Calculated properties

At the DFT-r2SCAN level, IrCu<sub>2</sub>Zn (No. 123) shows a ρλ product along the least favorable axis of 9.18 ×10⁻¹⁶ Ω m².
At the DFT-r2SCAN level, Hf4IrAu (P4/mmm) shows a ρλ product along the least favorable axis of 37.9 ×10⁻¹⁶ Ω m².
At the DFT-r2SCAN level, BaCaAg<sub>4</sub> (No. 191) shows a ρλ product along the least favorable axis of 41.8 ×10⁻¹⁶ Ω m².
According to DFT-r2SCAN, Mg<sub>3</sub>PdPt (No. 63) has a ρλ product along the least favorable axis of 18.8 ×10⁻¹⁶ Ω m².
According to DFT-r2SCAN, VWRh<sub>6</sub> (No. 187) has a ρλ product along the least favorable axis of 11.4 ×10⁻¹⁶ Ω m².
At the DFT-r2SCAN level, Co6RhPt (P-6m2) shows a ρλ product along the least favorable axis of 10.8 ×10⁻¹⁶ Ω m² and a current spin polarization of 53 %.
At the DFT-r2SCAN level, La2MgAu4Si3 (P-4m2) shows a ρλ product along the least favorable axis of 24.7 ×10⁻¹⁶ Ω m².
At the DFT-r2SCAN level, TiNbCu<sub>2</sub>Ge<sub>4</sub> (No. 99) shows a ρλ product along the least favorable axis of 89.3 ×10⁻¹⁶ Ω m².
At the DFT-r2SCAN level, TiTaNiPd (No. 99) shows a ρλ product along the least favorable axis of 19.4 ×10⁻¹⁶ Ω m².
At the DFT-r2SCAN level, CaY<sub>2</sub>Sn<sub>9</sub> (No. 123) shows a ρλ product along the least favorable axis of 12.1 ×10⁻¹⁶ Ω m².
According to DFT-r2SCAN, CaRh2In (P4/mmm) has a ρλ product along the least favorable axis of 15.0 ×10⁻¹⁶ Ω m².
According to DFT-r2SCAN, SrMgAgGa<sub>2</sub> (No. 44) has a ρλ product along the least favorable axis of 15.2 ×10⁻¹⁶ Ω m².
According to DFT-r2SCAN, Sc2Ta4In3C3 (C2/c) has a ρλ product along the least favorable axis of 47.0 ×10⁻¹⁶ Ω m².
At the DFT-r2SCAN level, V4Mn5Al (P4/mmm) shows a ρλ product along the least favorable axis of 18.7 ×10⁻¹⁶ Ω m² and a current spin polarization of 80 %.
According to DFT-r2SCAN, V<sub>2</sub>W<sub>3</sub>Cr<sub>4</sub> (No. 164) has a ρλ product along the least favorable axis of 18.9 ×10⁻¹⁶ Ω m².
According to DFT-r2SCAN, Ba<sub>2</sub>SrPt<sub>4</sub>Sn<sub>3</sub> (No. 115) has a ρλ product along the least favorable axis of 34.6 ×10⁻¹⁶ Ω m².
According to DFT-r2SCAN, Mg<sub>4</sub>Ag<sub>3</sub>In (No. 123) has a ρλ product along the least favorable axis of 12.7 ×10⁻¹⁶ Ω m².
According to DFT-r2SCAN, SnNbS<sub>2</sub> (No. 187) has a ρλ product along the least favorable axis of 71.0 ×10⁻¹⁶ Ω m².
According to DFT-r2SCAN, Ba3Ir4Zn2 (C2/m) has a ρλ product along the least favorable axis of 70.7 ×10⁻¹⁶ Ω m² and a current spin polarization of 21 %.
At the DFT-r2SCAN level, HfCrB<sub>4</sub> (No. 65) shows a ρλ product along the least favorable axis of 26.1 ×10⁻¹⁶ Ω m².
According to DFT-r2SCAN, Sc3RhCu (Cmcm) has a ρλ product along the least favorable axis of 17.9 ×10⁻¹⁶ Ω m².
At the DFT-r2SCAN level, LaRhSi<sub>2</sub> (No. 11) shows a ρλ product along the least favorable axis of 28.2 ×10⁻¹⁶ Ω m².
According to DFT-r2SCAN, PdAg<sub>2</sub>Zn<sub>3</sub> (No. 123) has a ρλ product along the least favorable axis of 9.94 ×10⁻¹⁶ Ω m².
According to DFT-r2SCAN, BaCuMnS<sub>3</sub> (No. 63) has a ρλ product along the least favorable axis of 61.9 ×10⁻¹⁶ Ω m² and a current spin polarization of 99 %.
At the DFT-r2SCAN level, PdCu9Au2 (P4/mmm) shows a ρλ product along the least favorable axis of 13.9 ×10⁻¹⁶ Ω m².
At the DFT-r2SCAN level, Ti<sub>3</sub>V<sub>2</sub>B<sub>6</sub> (No. 65) shows a ρλ product along the least favorable axis of 18.8 ×10⁻¹⁶ Ω m².
At the DFT-r2SCAN level, ScPdAgAu (No. 119) shows a ρλ product along the least favorable axis of 17.2 ×10⁻¹⁶ Ω m².
According to DFT-r2SCAN, Sc<sub>3</sub>Ni<sub>4</sub>Sn<sub>2</sub> (No. 164) has a ρλ product along the least favorable axis of 23.7 ×10⁻¹⁶ Ω m².
According to DFT-r2SCAN, Y5ScRh6 (Cmmm) has a ρλ product along the least favorable axis of 17.0 ×10⁻¹⁶ Ω m².
According to DFT-r2SCAN, D022 NbNi<sub>3</sub> has a ρλ product along the least favorable axis of 17.9 ×10⁻¹⁶ Ω m².
According to DFT-r2SCAN, TbRuB<sub>2</sub> (No. 62) has a ρλ product along the least favorable axis of 22.6 ×10⁻¹⁶ Ω m².
According to DFT-r2SCAN, AgZn<sub>4</sub>Ga<sub>3</sub> (No. 12) has a ρλ product along the least favorable axis of 11.2 ×10⁻¹⁶ Ω m².